surface dissociation step Ru(OH)* + * → RuO* + H* on Al/Ru-terminated RuAl(110); harmonic transition-state theory on RPBE//rev-vdW-DF2; log10 of the forward rate constant in s⁻¹ at 200 °C 0.6; log10 of the forward rate constant in s⁻¹ at 300 °C 2.5; log10 of the forward rate constant in s⁻¹ at 400 °C 3.9; log10 of the reverse rate constant in s⁻¹ at 300 °C, per site at unit coverages 2.4
NO adsorbed on Rh(111) precovered with 9.9 O per nm², 1.01 nm² cell; r2SCAN+rVV10//rev-vdW-DF2 (remark: the same calculation in rev-vdW-DF2 missed its lab check on clean surfaces; the layer rearranges into a higher form than its reference, and a lower one may exist; the search may have missed a lower arrangement of the layer; the slab's lower magnetic state isn't used); chemisorption or physisorption energy (negative if bound) -1.84 eV; ΔΔE_ads vs. clean surface (positive = weaker binding) 0.92 eV
hydrogen in-diffusion at the ferromagnetic nickel(111) surface, 10.5 H/nm² (5/cell), weakest-bound adatom, surface → subsurface (≤ 2.15 Å deep), most stable site of each, rest on the surface; RPBE on rescaled rev-vdW-DF2 geometries (remark: not checked against measurements); overall activation barrier E_a (not ZPE-corrected) 0.76 eV
amorphous oxide with a metal composition of In:Ga:Zn = 1:1:2, O atom (bonded to 2 In and 2 Zn; 3.48 Å from the defect) at an O vacancy (charge 0; the missing O was bonded to 1 In, 1 Ga and 2 Zn; nearest metals Ga at 1.6 Å, In at 1.6 Å, Zn at 2.7 Å, Zn at 2.9 Å and Ga at 3.1 Å); r²SCAN (remark: such values missed their lab check; a learned potential made the glass; the sign means little, as η is near 1); oxygen-17 quadrupolar coupling C_Q 4.01 MHz; quadrupole asymmetry parameter η 0.94
Pt2Al3 (P-3m1), free-standing 0.44 nm diameter [10-10] nanowire, 7 atoms per repeat, as Al4Pt3; PBEsol on rescaled r2SCAN geometries (remark: this method missed its lab check on elements' work functions; partly reconstructed from the ideal cut; counted from a Fermi level inside its gap); work function 3.97 eV
NH₂/NH-terminated β-Si₃N₄(0001) with 6.0 NH₂ nm⁻² and 6.0 NH nm⁻², N atom (in Cl3H3N2W; bonded to H, N and W) of the adsorbed product of the step N-WCl4* + N2H4 → N-WCl3(NHNH2)* + HCl (earlier: WCl5 binds at N-H and loses Cl as HCl), coverage 0.67 × 10¹⁴ cm⁻²; r2SCAN+rVV10 (remark: the product may have lower forms); bond distance R(N–H) 1.01 Å; interatomic distance between bonded N atoms 1.43 Å; bond distance R(N–W) 1.95 Å; height above the topmost non-hydrogen atom of the adsorbate-free surface 2.5 Å
HF₂⁻-mediated aqueous cleavage, with NH₄⁺, of the Si-Si bond of Si(OH)-Si at a cage corner, in a ten-atom silicon cluster model capped with H mimicking a (111) face, associative reaction path, 1 M etchant as a preformed complex, 3 added explicit waters; ωB97M-V/C-PCM//B3LYP-D4 (remark: this method missed its lab check; no saddle was found, so a constrained structure stands in for it); G(TS2) − G(separated reactants) for Si–Si cleavage with H transfer at 25 °C 70.9 kJ/mol
Si(100)-(2×1), with one Cl on each dimer atom, Al atom (in CH4Al; bonded to H and C, and to 2 Cl of the surface) of reacted AlHMe2 (split into CH4AlCl (with Cl from the slab, on Cl) and CH3 (on Si)), coverage 0.85 per nm²; PBEsol ΔSCF on r2SCAN+rVV10 geometries (remark: not checked against measurements; other products may be lower); core-level Al 2p3/2 binding-energy shift (relative to Al bonded to H and 2 C in gaseous AlHMe2) -1.08 eV